DFT results

1. the gas-phase reaction Al(N(CH3)2)2I → Al(N(CH3)2)2 + I: r²SCAN+rVV10//PBE0-D3(BJ) (remark: not checked against measurements) molar reaction enthalpy at 298 K 347.4 kJ mol⁻¹
2. gaseous Sb(vinyl)Cl2, name: dichloro(vinyl)antimony: ωB97M-V//ωB97X-D3(BJ) Sb 5p contribution to the orbital occupied by the extra electron at the optimized anion geometry 77 %, Cl 3p contribution to the orbital occupied by the extra electron at the optimized anion geometry 12 %, C 2p contribution to the orbital occupied by the extra electron at the optimized anion geometry 10 %, RMS radius of the excess-electron orbital in the relaxed anion 2.0 angstrom
3. zincblende AlN with 16.7% La cation substitution, fully relaxed Al40La8N48 supercell, one special quasi-random structure: r²SCAN+rVV10 (remark: not checked against measurements) cell length a 4.556 angstrom
4. orthorhombic Sc3OsC4 (Immm, orthorhombic), r2SCAN-optimized geometry with lattice parameters a < b < c: HSE06 + Boltzmann transport with a constant mean free path (remark: the same calculation in r2SCAN missed its lab check; the mean Hall coefficient's sign depends on the scattering that is assumed; so anisotropic that a polycrystal's value can lie far from the mean) ordinary Hall coefficient R_0 at 295 K in a weak field parallel to a (negative for electron-like carriers) -3.51 ×10⁻¹⁰ m³/C, weak-field ordinary Hall coefficient at 295 K with the magnetic field along the b axis 5.96 ×10⁻¹⁰ m³/C, low-field ordinary R_H (295 K, H ∥ c) -3.01 ×10⁻¹⁰ m³/C, orientationally averaged weak-field ordinary Hall coefficient at 295 K -0.189 ×10⁻¹⁰ m³/C
5. one Mg atom on free-standing pristine monolayer 1H-WSe2, where it lands, in a periodic sheet of 81 atoms: r²SCAN+rVV10 HOMO energy relative to the vacuum level on the atom's side -4.50 eV, lowest unoccupied level relative to vacuum on the atom side -3.62 eV
6. MoBr4 on Si-terminated tetragonal MoSi2(112): RPBE//rev-vdW-DF2 (remark: the same calculation in rev-vdW-DF2 missed its lab check) binding energy to the surface (negative if bound) -1.37 eV, formation energy (reference species: Mo(s), HBr(g), H2(g)) -2.41 eV
7. monoclinic ZrO2, vacancy–H complex (Va_O–H_i), charge -2, spin 1/2, on the O site with 4 Zr at a mean 2.21 Å, about C1 symmetry, nucleus: Zr with 1 H at 2.07 Å and 6 O at 2.07 to 2.31 Å, 3.27 Å from the atom with the most spin: r²SCAN on HSE06 geometries (remark: not checked against measurements) e²qQ/h (⁹¹Zr) 25.3 MHz
8. (0001)-oriented wurtzite Al0.67Sc0.33N between shorted (111)-oriented aluminum electrodes, sharp-interface monodomain model, 12 cation planes, ordered supercell with zigzag minority-cation chains, Al (fcc, Fm-3m) strained to the film's in-plane cell: TASK on r²SCAN+rVV10 geometries (remark: the same calculation in r2SCAN+rVV10 missed its lab check; an electrode reconstructed; includes any change in the interface's bonding) change in electron Schottky barrier height on polarization reversal (P away from minus toward the electrode) -0.25 eV
9. gaseous GeCl3(NEt2)⁻, doublet, anion of: trichloro(diethylamino)germane: ωB97X-D3(BJ) shortest center-to-ligand Ge-Cl distance 2.258 angstrom, center-to-ligand d_max(Ge–Cl) 2.375 angstrom, distance between Ge and N 1.847 angstrom, smallest ∠(Cl–Ge–Cl) 99 deg, largest Cl–Ge–Cl bond angle 149 deg, θ_min(Cl–Ge–N) 98 deg
10. reaction Al(C2H5)(Cp)* → Al(Cp)* + C2H5* on Al-terminated γ-TiAl(110): optB88-vdW//rev-vdW-DF2 (remark: the same calculation in rev-vdW-DF2 missed its lab check; the saddle has no imaginary mode on a rigid slab) forward barrier E_a,fwd, referenced to the adsorbed reactant 0.02 eV
11. gaseous TiCl3(NH3), name: amminetrichlorotitanium: ωB97M-V//ωB97X-D3(BJ) proportion of Ti 3d character in the vertically ionised molecular orbital 76 %, proportion of Cl 3p character in the vertically ionised molecular orbital 16 %, fraction of the orbital vacated by vertical ionization not spanned by the occupied free-atom shells 7 %, r_rms (ionized orbital, vertical ionization) 1.2 angstrom
12. one Rh atom on free-standing pristine monolayer 1H-MoS2, at 6% biaxial tension: HSE06+rVV10 on r²SCAN+rVV10 geometries (remark: not checked against measurements) energy barrier for passing through the monolayer from its lowest-energy site 1.57 eV
13. gas-phase reaction IrCp(CO)(CNMe) → IrCp(CO) + CNMe, CNMe: methyl isocyanide: CCSD(T)//PBE0-D3(BJ) (remark: not checked against measurements; a ground state's spin is unsure) BDE at 298 K 289.9 kJ mol⁻¹
14. an N dangling bond (backed by two Si and one Ga) near the interface of Si3N4 on the polar faces of GaN, 1.1 Å into the amorphous Si3N4 from interface 1, the Ga face, (0001), of GaN against Si3N4, Fermi level at the VBM of GaN, against H2 molecules: hybrid DFT (HSE06) (remark: one site in one model; not checked against measurements) E_f from the H-passivated site, q = +1 0.63 eV, E_f from the H-passivated site, q = 0 1.93 eV, E_f from the H-passivated site, q = -1 3.47 eV
15. underdense amorphous InGaZnO4 of density 5.24 g/cm³, O atom (bonded to 1 In and 3 Zn; 3.44 Å from the defect) at an O vacancy (charge 0; the missing O was bonded to 2 Ga and 1 Zn; nearest metals Zn at 1.4 Å, Ga at 1.7 Å, Ga at 2.8 Å, Ga at 3.6 Å and In at 3.7 Å): LAK on r²SCAN geometries (remark: such values missed their lab check; a learned potential made the glass) NQCC C_Q for ¹⁷O 1.68 MHz
16. 4H-SiC, Cl–O complex (Cl_C–O_i), minimum-energy configuration at every charge state: hybrid DFT (HSE06) (remark: not checked against measurements) lowest principal value of the elastic dipole tensor for q = +3, E_F = E_VBM (positive = expansive) 11.4 eV, P_2 (principal elastic dipole components ordered P_1 ≤ P_2 ≤ P_3, positive = expansive), q = +3, E_F = E_VBM 28.9 eV, elastic dipole tensor, max. principal value (q = +3, E_F at VBM, > 0 for expansion) 47.8 eV
17. gaseous WO2⁻, doublet, anion of: tungsten dioxide: ωB97X-D3(BJ) Hirshfeld charge q(W) -0.05 e, per-atom O Hirshfeld charge -0.47 e, Hirshfeld ρ_s(W) 0.94, Hirshfeld spin population per O atom 0.03
18. Tl atom dissolved interstitially in amorphous SiO2, mean of per-cell minimum-energy sites: PBEsol on r²SCAN geometries (remark: not checked against measurements; a learned potential made the glass; a charge between them is left out, as it didn't stay on the guest; inside a band) E(+3/+1) - E_VBM -1.46 eV
19. one Mo atom on free-standing pristine monolayer 1T-TiS2, where it lands: r²SCAN+rVV10 Bader charge on the Mo atom 0.85 e, m_Hirshfeld(Mo) 0.00 Bohr magnetons, net spin magnetization 0 Bohr magnetons, minimum Mo–S distance 2.26 angstrom, minimum Mo–Ti distance 2.80 angstrom
20. gaseous AlFCl2, name: dichlorofluoroaluminium: ωB97M-V//ωB97X-D3(BJ) Al 3s contribution to the orbital occupied by the extra electron at the optimized anion geometry 41 %, Al 3p contribution to the orbital occupied by the extra electron at the optimized anion geometry 28 %, Cl 3p contribution to the orbital occupied by the extra electron at the optimized anion geometry 17 %, F 2p contribution to the orbital occupied by the extra electron at the optimized anion geometry 4 %, excess-electron orbital weight outside the occupied free-atom shells (relaxed anion) 10 %, RMS radius of the excess-electron orbital in the relaxed anion 2.0 angstrom
21. reaction Al(N(CH3)2)(CH3)* → Al(CH3)* + N(CH3)2* on Mo(321): harmonic transition-state theory on optB88-vdW//rev-vdW-DF2 (remark: the same calculation in rev-vdW-DF2 missed its lab check on barriers) log10 k_fwd (s⁻¹) at 200 °C 11.8, log10 k_fwd (s⁻¹) at 300 °C 12.0, log10 k_fwd (s⁻¹) at 400 °C 12.2, 300 °C reverse rate constant per site at unit coverages, log10(k/s⁻¹) 6.7
22. hexagonal BaCdGe (P63/mmc, hexagonal), relaxed using the r2SCAN functional: r²SCAN + SOC (remark: its Fermi surface is small, so slight doping could change this greatly) Fermi velocity averaged over the Fermi surface 3.90 ×10⁵ m/s
23. a single Pt adatom on bare β-Mo2N(001): transition-state theory on RPBE with rev-vdW-DF2's prefactor (remark: the same calculation in r2SCAN+rVV10 missed its lab check on barriers) single-path hopping rate in the second most favorable direction at 25 °C 3e-15 s⁻¹, single-path hopping rate in the second most favorable direction at 100 °C 8.5e-10 s⁻¹, single-path hopping rate in the second most favorable direction at 250 °C 0.0014 s⁻¹, single-path hopping rate in the second most favorable direction at 400 °C 3.8 s⁻¹
24. missing oxygen atom near the interface of o-Hf0.5Zr0.5O2(100) on a-SiO2, 3.0 Å into orthorhombic Hf0.5Zr0.5O2 from interface 2, site bonded to 2 Hf + 1 Zr: TASK (remark: one site in one model; shallow levels aren't counted) q_stable at E_F = E_VBM of orthorhombic Hf0.5Zr0.5O2 2 e, favoured charge state with the Fermi level at the conduction band edge of orthorhombic Hf0.5Zr0.5O2 0.00 e